According to rev-vdW-DF2, AlInN2 (No. 156) has a formation energy of -0.5 eV/atom.
At the SCAN level, InBPSb (Pmm2) (remark: doubtful: it includes the strain energy of another functional's geometry) shows a formation energy of 0.1 eV/atom.
At the PBE level, Fe8Cu2Zn3B4 (No. 65) shows a formation energy of 0.0 eV/atom.
At the PBEsol level, Sr2HfNbO6 (P4/mmm) shows a formation energy of -3.1 eV/atom.
According to LDA, Hf2Li (No. 139) has a formation energy of 0.1 eV/atom.
At the PW91 level, Heusler ScCu2In (No. 225) (remark: doubtful: it includes the strain energy of another functional's geometry) shows a formation energy of -0.3 eV/atom.
According to PBEsol, a nanosheet of MoTe2 has a formation energy of -0.3 eV/atom.
According to PBE+D3(BJ), NbPtSSe3 (P3m1) has a formation energy of -0.6 eV/atom.
At the r²SCAN+rVV10 level, PbSi3Ge4 (No. 156) (remark: doubtful: it includes the strain energy of another functional's geometry) shows a formation energy of 0.2 eV/atom.
At the SevenNet-l3i5 (machine-learned potential) level, Sr2ZrTiO6 (No. 225) shows a formation energy of -3.2 eV/atom.
According to PW91, Cs2TlBiI6 (No. 225) (remark: doubtful: it includes the strain energy of another functional's geometry) has a formation energy of -1.3 eV/atom.
At the PBE level, LiCo6P4 (P-6m2) shows a formation energy of -0.7 eV/atom.
According to PBEsol, Cr3CoAs4 (No. 10) has a formation energy of -0.2 eV/atom.
According to revTPSS, Al4B2N3Sb3 (No. 156) (remark: doubtful: it includes the strain energy of another functional's geometry) has a formation energy of -0.2 eV/atom.
According to PBE, Tm3V2Ga6 (Pmmn) has a formation energy of -0.4 eV/atom.
At the r²SCAN level, Hg4ZnSeTe4 (I-4) shows a formation energy of -0.3 eV/atom.
According to LDA, In6P5As (No. 25) has a formation energy of -0.2 eV/atom.
According to SevenNet-0 (machine-learned potential), Ga3Al5N8 (No. 6) has a formation energy of -1.1 eV/atom.
According to PET-OMat-S (machine-learned potential), YAlN2 (R3m) has a formation energy of -1.2 eV/atom.
At the PBE+U level, CaYMn2O6 (No. 31) shows a formation energy of -2.8 eV/atom.
At the LAK level, TaW2CN2 (No. 156) shows a formation energy of -0.4 eV/atom.
According to PBE, Nd2Fe13Co4B2 (No. 12) has a formation energy of 0.0 eV/atom.
According to MACE-MPA-0 (machine-learned potential), Pt4GeSi (C2/m) (remark: doubtful) has a formation energy of -0.6 eV/atom.
According to PBEsol, Ca2TiFeO6 (No. 123) has a formation energy of -2.6 eV/atom.
At the PET-MAD-S 1.6 (machine-learned potential) level, CdZn4S3Se2 (R3m) shows a formation energy of -0.9 eV/atom.
At the PBE+U level, CdMn2O5 (Cmcm) shows a formation energy of -1.6 eV/atom.
According to LDA, PbCdS2 (No. 166) has a formation energy of -0.7 eV/atom.
According to PBE, Cd3HgZn2Te6 (No. 8) has a formation energy of -0.4 eV/atom.
According to MACE-MPA-0 (machine-learned potential), Fe3CoMnNi (No. 99) has a formation energy of 0.0 eV/atom.
According to PBE, FeAlO3 (No. 155) (remark: not the ground state; doubtful: it includes the strain energy of another functional's geometry) has a formation energy of -2.1 eV/atom.
According to r²SCAN+D3(BJ), CsZn2Al2 (No. 139) (remark: doubtful: it includes the strain energy of another functional's geometry) has a formation energy of 0.3 eV/atom.
According to LDA, AlBNP (No. 187) has a formation energy of -0.6 eV/atom.